Computed values

non-crystalline GeSe2, reaction Ge-Se + H2S → Ge-SH + H-Se of one molecule with one Ge-Se bond, at one 2.36 Å bond picked as typical, with the attacked Ge bonded to 4 Se, and the leaving Se to 2 Ge at an angle of 102° to the bond by rev-vdW-DF2 on r²SCAN+rVV10 geometries (remark: barely checked against measurements; a learned potential made the glass; probably about 0.2 eV too low, to judge by coupled cluster on molecules) → saddle-point energy (isolated molecule + pristine glass taken as zero) 0.91 eV, energy barrier relative to the most stable pre-reaction complex at the bond 0.56 eV
monoclinic ZrO2 [P21/c], C on O's site next to Ti on Zr's site, charge +4, at a 3-fold site of O, C1 symmetry, local vibrational mode: the highest of 2, mainly a stretch of O-C by r2SCAN (remark: its lab check passed, but had no case like this; the structure may be metastable in r2SCAN) → harmonic frequency ω 1455 cm⁻¹, harmonic frequency with ¹³C substituted for ¹²C at the defect C atom 1421 cm⁻¹, harmonic vibrational frequency with ¹⁸O substituted for ¹⁶O at an O site 1.26 Å from the defect C atom 1425 cm⁻¹
a-Al2O3 with F coverage of 7.2 nm⁻², C atom (bonded to H, 2 C and Mg; C-C 1.42 Å, C-Mg 2.36 Å; one of 5 alike) of intact adsorbed MgCp2, coverage 0.90 per nm² by HSE06 ΔSCF on r²SCAN+rVV10 geometries (remark: not checked against measurements; one small patch, and a learned potential made the glass; the surface is metastable, as it has a lower form; partly dissociated, with a bond stretched by over 18%; a bond of the surface opens) → C 1s binding energy shift relative to C bonded to H, 2 C and Mg in gas-phase MgCp2 0.28 eV
hafnon (hafnium(IV) silicate), nitrogen substituting for oxygen adjacent to silicon on the hafnium site (NO–SiHf), charge 0, spin 1/2, about Cs symmetry, nucleus: Si with 3 O at 1.63 to 1.64 Å and 1 N at 1.78 Å, 1.78 Å from the atom with the most spin by HSE06 (remark: the isotropic part lacks core polarization) → ²⁹Si HFC Axx (principal value of smallest magnitude) 31.5 MHz, ²⁹Si A-tensor principal component of second-largest magnitude 32.9 MHz, ²⁹Si principal hyperfine coupling constant of largest magnitude 35.8 MHz
Ni(dmap)2 adsorbed on Al/Ni-terminated NiAl(110) precovered with 1.8 dmap per nm², 1.64 nm² cell, dmap: 1-dimethylamino-2-propoxide by rev-vdW-DF2 (remark: the search may have missed a lower arrangement of the layer) → Bader charge on the adsorbate (net) 0.00 e, change in surface work function after adsorption -0.11 eV, largest harmonic frequency of the adsorbed species 3062 cm⁻¹
orthorhombic-phase (100) Hf0.5Zr0.5O2 on top of a-SiO2, Si atom (bonded to 4 O at 1.58 to 1.69 Å; 6.6 Å from the defect's centre; 0.9 Å into the amorphous SiO2 from the interface) at an O vacancy with added H (charge +3; 1.4 Å into the amorphous SiO2 from the interface) in a stack by r²SCAN ΔSCF on HSE06 geometries (remark: atoms' shifts narrowly missed their lab check; one small model of the interface; the alloy is an ordered stand-in; includes a wider rearrangement of the stack; atoms move off their sites; the passivant doesn't stay bonded at the defect; the frozen core made Si's shifts 12% too large in test molecules) → Si 2p binding energy shift with respect to the same atom without the defect 0.75 eV
C diffusion along the Σ5 (210)[001] symmetric tilt grain boundary in fcc Ag by r2SCAN (remark: this method missed its lab check) → migration activation energy Em of the C interstitial along [001] 0.31 eV, migration activation energy Em of the C interstitial along [1-20] 0.41 eV
wurtzite gallium mononitride [P63mc], boron substituting for gallium adjacent to lithium substituting for gallium (BGa–LiGa), charge -2, atom: N with 1 B at 1.55 Å, 2 Ga at 1.93 Å and 1 Li at 2.14 Å, 1.5 Å from the defect by r2SCAN → net Bader charge on N in the ground state -1.83 e, defect-induced change in the Bader charge on nitrogen -0.22 e
nitrogen at the coincidence-lattice interface between the (111) face of Cu and the (110) face of Mo, one solute atom per 1.11 nm², matched at 10:8 surface cells, rotated by 5.3°, Mo strained by 0.3% and -1.7% by PBEsol (remark: the same calculation in r2SCAN missed its lab check; an idealized interface, with no sites tried inside the Mo; the conductor would break within itself first) → change in Griffith work of interfacial separation per solute atom (Rice-Wang, negative if embrittling), solute on the molybdenum fracture surface -1.39 eV
restructured form of adsorbate-free C54-TiSi2(001) after adsorbing 30.6 F per nm², removal of one surface atom as SiF4(g), 1.57 nm² cell by rev-vdW-DF2//r²SCAN+rVV10 (remark: not checked against measurements; a rebuilt layer, which a real surface needn't reach; an upper bound) → lowest-energy removal cost among the sites examined, any ligands taken off the surface 0.21 eV
amorphous Ga2O3, O atom (neighbours Ga at 1.85 Å (which has 2 O), Ga at 1.90 Å (5 O), Ga at 1.95 Å (6 O); 2.85 Å from the defect) at an O vacancy holding one H (charge 0; as H on metal; the missing O was bonded to 3 Ga; nearest metals Ga at 1.9 Å, Ga at 2.2 Å, Ga at 2.3 Å, Ga at 3.0 Å and Ga at 3.5 Å) by HSE06 on r²SCAN geometries (remark: not checked against measurements; a learned potential made the glass; this form is never the stable one in HSE06) → ¹⁷O isotropic hyperfine coupling constant -92.0 MHz, ¹⁷O hyperfine coupling Axx (smallest-magnitude principal value) -78.0 MHz, ¹⁷O hyperfine coupling Ayy (intermediate-magnitude principal value) -79.0 MHz, ¹⁷O hyperfine principal value (largest in magnitude) -120 MHz
surface reaction HCOOH_ads → HCOO_ads + H_ads on single-crystal Rh(100) by r²SCAN+rVV10//rev-vdW-DF2 (remark: not checked against measurements) → reaction energy relative to isolated adsorbed species, without coadsorbate interactions -0.82 eV
clean (001) face of HfO2 in the monoclinic phase, N atom (in H7NSi3; bonded to 3 Si) of reacted trisilylamine (split into H8NSi3 (on Hf and O) and H (on Hf)), coverage 0.95 per nm² by PBEsol ΔSCF on r²SCAN+rVV10 geometries (remark: not checked against measurements; the surface is metastable, as it has a lower form; other products may be lower) → shift in N 1s core ionisation energy relative to nitrogen attached to 3 Si in SiH3(NSi2H6) gas -0.81 eV
single Na adatom on clean InAs(110) by transition-state theory on PBEsol with r²SCAN+rVV10's prefactor (remark: the same calculation in r2SCAN+rVV10 missed its lab check on barriers; the prefactor is assumed, and may be tenfold off; only a scale, as the barrier is under 3 kT) → site-to-site jump frequency per path along the easiest direction at 400 °C 2.3e+11 s⁻¹
α-PbO2-type TiO2 with 2 In for Ti and 1 Mo for Ti in 16 formula units, lowest arrangement found, stress-free by PBEsol (remark: the same calculation in r2SCAN+rVV10 missed its lab check; the rutile cell can't hold a distortion that may lower it; these methods wrongly put other TiO2 phases below rutile; the α-PbO2-type cell's phonons weren't tested) → energy with the rutile phase taken as zero -40.5 meV per formula unit
bare RuAl (110) substrate, surface Ru atom (bonded to 6 Al and 4 Ru, and to Ru of the adsorbate; level with the adsorbate-free surface's top heavy atom) beside intact adsorbed RuCp2, coverage 1.00 per nm² by PBEsol ΔSCF on r²SCAN+rVV10 geometries (remark: its lab check passed, but had no case like this; partly dissociated, with a bond stretched by over 18%; at best metastable, as a reacted form is lower) → Ru 3d5/2 relative binding energy (substrate line set to zero) 0.18 eV
AlN(10-10), with one OH on each top Al and one H on each top N, Ti atom (bonded to 4 Cl, and to 2 O of the surface) of intact adsorbed TiCl4, coverage 1.08 per nm² by PBEsol ΔSCF on r²SCAN+rVV10 geometries (remark: not checked against measurements; the surface is metastable, as it has a lower form; less sure, as electrons probably drifted into a level that the hole pulls down; less sure for a transition metal in a compound) → shift in Ti 2p3/2 core ionisation energy relative to titanium attached to 4 Cl in TiCl4 gas -1.94 eV
reaction Co(CH2CHCH2)(CO)3(g) + 2 SiH2I2(g) → CoSi2(s) + 3/2 C2H2(g) + 3 CO(g) + 3 H2(g) + 2 I2(g) by ωB97M-V with measured sublimation enthalpies and rev-vdW-DF2's formation energy of the solid (remark: this method missed its lab check) → enthalpy change of the reaction at 298 K 4.31 eV
tetragonal ordered Ga0.5Al0.5Sb [P-4m2], gadolinium substituting for aluminum (GdAl), an ordered alloy by r²SCAN+rVV10 → Q_Bader(Gd), q = 0 1.53 e
the reaction Nb(CH3)3Cl2* → Nb(CH3)2Cl2* + CH3* on Si-terminated NbSi2(10-12) precovered with 5.2 I per nm², 1.53 nm² cell by RPBE//rev-vdW-DF2 (remark: the layer rearranges into a higher form than its reference, and a lower one may exist; it binds differently on the clean surface) → transition-state energy relative to that on the clean surface, both referenced to the gas phase 3.76 eV
zinc-blende gallium monophosphide, cadmium substituting for gallium adjacent to nitrogen substituting for phosphorus (CdGa–NP), charge -1, C3v symmetry, atom: the defect's N, with 3 Ga and 1 Cd as neighbours by r2SCAN → maximum eigenvalue of the atom's 3×3 on-site Hessian block (all other atoms frozen) 14.2 eV/Å², intermediate principal value of the onsite force-constant tensor Φii (all other atoms clamped) 14.2 eV/Å², smallest eigenvalue of the on-site force-constant matrix with all other atoms held fixed 9.23 eV/Å²
amorphous InGaO_x (In/Ga = 3/1), O atom (bonded to 4 In at 2.15 to 2.26 Å), defect-free, quenched sample 5 by r2SCAN (remark: such values missed their lab check; a learned potential made the glass) → ¹⁷O QCC (C_Q) 1.82 MHz, EFG asymmetry parameter η 0.89
V_O near the a-La2O3/a-HfO2 interface, 0.5 Å into the amorphous HfO2 from interface 1, at a site bonded to 2 Hf + 2 La by r2SCAN (remark: one site in one model; one charge is only metastable; the glass itself may hold the carrier; the same calculation in HSE06 missed its lab check) → (-1/-2) charge transition level above the a-La2O3 VBM 3.75 eV
Gd-substituted GaN in the layered hexagonal phase, kept flat, with Gd at 33.3% cation-site occupancy, clamped to the wurtzite phase's (0001) plane at +3% biaxial strain, one quasi-random Ga32Gd16N48 cell by r²SCAN+rVV10 (remark: not checked against measurements) → ΔE relative to the wurtzite film 250.3 meV per formula unit